First-principles data

ωB97M-V/SMD//B3LYP-D4 with no outer waters run on aqueous conversion of [Cd(C2H7NO)2(H2O)2]²⁺ (distorted octahedral, singlet, ligand bound by 2 alcohol OH and 2 amine N, protonated at coordinated alcohol O ×2) to [Cd(C2H7NO)2(H2O)3]²⁺ (octahedral, singlet, ligand bound by 1 alcohol OH and 2 amine N, protonated at alcohol O and coordinated alcohol O), balanced by liquid water; ligand, in any protonation state: ethanolamine (remark: not checked against measurements) finished: standard Gibbs energy difference (products − reactants) at 25 °C = 14.6 kJ mol⁻¹
LC-ωPBE-D3(BJ)/SMD//B3LYP-D4 with no outer waters run on aqueous conversion of [VO(C3H3O4)(C3H4O4)(OH)]⁺ (distorted octahedral, singlet, ligand bound by 4 carboxyl O, protonated at carboxyl O ×3) to [VO(C3H3O4)(C3H4O4)(OH)(H2O)]⁺ (octahedral, singlet, ligand bound by 3 carboxyl O, protonated at carboxyl O ×3), balanced by liquid water; ligand, in any protonation state: malonate (remark: not checked against measurements) finished: standard Gibbs energy difference (products − reactants) at 25 °C = 20.5 kJ mol⁻¹
r2SCAN-D4/SMD//B3LYP-D4 with no outer waters run on the aqueous conversion of [Zr(C4H5NO4)(OH)2(H2O)2] (distorted pentagonal bipyramidal, singlet, ligand bound by 1 amine N and 2 carboxyl O) to [Zr(C4H5NO4)(OH)2(H2O)] (octahedral, singlet, ligand bound by 1 amine N and 2 carboxyl O), balanced by liquid water; ligand, in any protonation state: L-aspartate (remark: not checked against measurements) finished: standard Gibbs energy difference (products − reactants) at 25 °C = -0.4 kJ mol⁻¹
ωB97M-V/SMD//B3LYP-D4 with no outer waters run on the aqueous conversion of [Cd(C2H3O2)2(H2O)3] (distorted octahedral, singlet, ligand bound by 3 carboxyl O) to [Cd(C2H3O2)2(H2O)2] (octahedral, singlet, ligand bound by 4 carboxyl O), balanced by liquid water; ligand, in any protonation state: acetate (remark: not checked against measurements) finished: standard Gibbs energy difference (products − reactants) at 25 °C = -4.0 kJ mol⁻¹